Simulation summary

With GGA-PBE, we obtain for Ag substituting for Co in CoNiSi4 in R-3m (1 in 4) a substitutional energy of 3.83 eV. With PET-MAD-S 1.6 (machine-learned potential), we obtain for a neutral Si vacancy in tetragonal WSi2 in I4/mmm (under -0.5% of biaxial strain in the (001) plane, 27-atom cell, W-rich) a formation enthalpy of 1.28 eV. Calculations on a (0 0 1) slab of PtSnS in No. 198 (6.1 Å thick) with GGA-PBE yield a valence band maximum below the vacuum level of 5.47 eV. With r2SCAN+SOC, we obtain for a (11-20) slab of In2BPSb2 in No. 156 (8.4 Å thick) (remark: doubtful: it includes the strain energy of another functional's geometry) a surface energy of 0.37 J m-2. With PET-OMat-S (machine-learned potential), we obtain for a (1 1 0) slab of FeCo2Ni2 in No. 139 (5.3 Å thick) a surface energy of 2.49 J m-2. Calculations on the (10-11) surface of NaIn2 in P6/mmm (13.8 Å film) with GGA-PBE yield a surface energy of 0.33 J m-2. Calculations on Mn substituting for Co in hcp Co in P63/mmc (1 in 36) with r²SCAN yield a N(E) within ~0.4 eV of E_F of 0.810 states/eV per atom, an electron spin polarization in an energy window around E_F of -67.04 % and a largest atomic spin magnetic moment of 3.120 μB. Calculations on TaS in No. 187 with PW91 yield a N(E) within ~0.2 eV of E_F of 0.623 states/eV per atom and an average Fermi velocity of 6.297 10⁵ m/s.